Computed values

We ran r²SCAN+SOC on ZnS2O6F2 (P-3) and found that its r2SCAN+SOC band gap is 5.97 eV.

When Hf4AgIn (Cmmm) is calculated with r2SCAN, the Re(ε) at 633 nm is 0.02 and the imaginary permittivity ε″ at 633 nm is 24.

When Sc5SbTe4 (Immm) is calculated with r²SCAN+rVV10, the N(E_F) with SOC is 0.65 per eV per atom.

We ran r2SCAN on Sr2HgF6 (Immm) and found that its average Bader charge of Sr is 1.72 e, its average Bader charge of Hg is 1.37 e and its average Bader charge of F is -0.80 e.

When La5Rh4Si10 (P4/mbm) is calculated with r2SCAN, the heat of formation is -0.8 eV atom⁻¹.

When Tl2SrCuCl5 (Cmc2_1) is calculated with r²SCAN+rVV10, the heat of formation is -1.6 eV atom⁻¹.

When C12H18Cl2N2O2 (P-1) is calculated with r²SCAN+SOC, the magnitude of the valence-band spin splitting is 0.00 meV, the spin-splitting parameter α of the valence band is 0.00 eV Å, the energy separation of the spin-split conduction bands is 0.00 meV and the linear spin-splitting coefficient of the conduction band is 0.00 eV Å.

We ran HSE06 on Sr3Pm2UP6 (C2/m) (remark: 4f levels left out) and found that its calculated band gap E_g is 1.2 eV.

When Sr2Sb2O2Se3 (C2/m) is calculated with r2SCAN, the bulk modulus K is 42 GPa.

We ran r²SCAN shifted to the HSE06 gap on ZrSn3F10 (Cmcm) and found that its refractive index in the long-wavelength limit is 1.79, its ion-clamped dielectric constant is 3.21, its real part of the complex refractive index at 589 nm is 1.83, its birefringence in the long-wavelength limit is 0.054, its birefringence at a wavelength of 589 nm is 0.056 and its ν_d is 30.

When Tl4CrBr6 (P4/mnc) is calculated with r²SCAN+U+rVV10, the magnitude of the Cr spin magnetic moment with spin-orbit coupling is 3.57 Bohr magnetons.

When Sc8CN3S3 (R-3m) is calculated with r2SCAN, the avg. Im ε_inter for λ from 800 to 2500 nm is 11.

When Sn2TeSe (Pmc2_1) is calculated with r²SCAN+rVV10 shifted to the HSE06 gap, the refractive index in the long-wavelength limit is 4.21, the ion-clamped dielectric constant is 17.7, the real part of the complex refractive index at 589 nm is 5.78, the birefringence in the long-wavelength limit is 0.243, the birefringence at a wavelength of 589 nm is 1.212 and the direct absorption onset at α = 1 μm⁻¹ is 1.17 eV.

We ran r²SCAN+U shifted to the HSE06 gap on BiZnCoO5 (P2_1/c) and found that its calculated E_onset − E_g is 0.17 eV, its direct absorption onset at α = 10 μm⁻¹ is 2.68 eV, its α_dir(589 nm) is 1.4 per μm and its ideal solar cell efficiency for a 0.5 μm thick absorber with direct absorption only is 19.0 %.

We ran r2SCAN on Au2Al (Pnma) and found that its Im ε_inter at ħω = 0.5 eV is 55, its Im ε_inter at ħω = 0.75 eV is 50, its Im ε_inter at ħω = 1 eV is 44, its Im ε_inter at ħω = 1.25 eV is 43, its Im ε_inter at ħω = 1.5 eV is 39 and its Im ε_inter at ħω = 2 eV is 25.

We ran r2SCAN on Mg16Al13 (R3m) and found that its (ρλ)_max (worst transport axis) is 22.8 ×10⁻¹⁶ Ω m².

When V3CoNi4 (I4/mmm) is calculated with r2SCAN, the plasma frequency ω_p is 3.87 eV, the rms Fermi velocity ⟨v_F²⟩^(1/2) is 3.30 ×10⁵ m/s, the resistivity–mean free path product (ρλ) is 12.2 ×10⁻¹⁶ Ω m², the min. plasma freq. is 2.74 eV, the Drude plasma energy (maximum over directions) is 4.33 eV and the ρλ product along the best axis is 10.1 ×10⁻¹⁶ Ω m².

When tau-boride Ni20AlB14 is calculated with r2SCAN, the unscreened Drude ħω_p is 2.38 eV, the plasmonic figure of merit −ε′/ε″ at 633 nm is 0.26, the α_s (opaque sample) is 40 %, the daylight transmittance of a 10 nm film is 30 % and the avg. Im ε_inter for λ from 800 to 2500 nm is 47.

We ran r2SCAN on V6AlSn (Pm-3) and found that its average atomic basin volume of vanadium from Bader analysis is 13.6 Å3, its average atomic basin volume of aluminum from Bader analysis is 16.0 Å3 and its average atomic basin volume of tin from Bader analysis is 22.8 Å3.

We ran r²SCAN+rVV10 on PtRhS4 (C2/m) and found that its density of states at the Fermi level is 0.27 per eV per atom.

When La4SnSbS2 (P2/m) is calculated with r²SCAN+rVV10, the Im ε_inter at ħω = 3 eV is 7.7 and the Im ε_inter at ħω = 5 eV is 6.7.

We ran r2SCAN on Sr13Al14 (C2/m) and found that its Sr 4d projected DOS at the Fermi level (states/eV per Sr atom) is 0.36 and its Al 3p projected DOS at the Fermi level (states/eV per Al atom) is 0.36.

When Ba4Pt9In13 (P-6m2) is calculated with r2SCAN, the average atomic basin volume of barium from Bader analysis is 26.1 Å3, the average atomic basin volume of platinum from Bader analysis is 26.9 Å3 and the average atomic basin volume of indium from Bader analysis is 20.3 Å3.

We ran r2SCAN on Sr6ZnGa3 (P2_1/m) and found that its principal component of the electric field gradient at the zinc site is -4.11 ×10²¹ V/m², its η_Q(Zn) is 0.38, its magnitude of C_Q(Zn) is 12.1 MHz and its highest nuclear quadrupole resonance frequency of zinc is 3.54 MHz.